DFT results

ωB97M-V//ωB97X-D3(BJ) run on gaseous TaBr4⁺, cation of: tantalum tetrabromide finished: ground-state spin multiplicity (2S + 1) = 1
RPBE on rescaled PBEsol geometries run on elemental tantalum [Im-3m], (5 5 -2) face, unreconstructed (110) vicinal (remark: not checked against measurements) finished: specific surface energy = 2.46 J/m^2